Formula	Space group	Functional	States at the Fermi level [per eV per atom]
Ta2Y3N6	I4/mmm, No. 139	r2SCAN	0.11
Y3Ni2Sn4	C2/m	r2SCAN	0.45
SrPdGe2	Cmcm	r2SCAN	0.44
Al4Rh5Fe	P4/mmm, No. 123	r2SCAN	0.27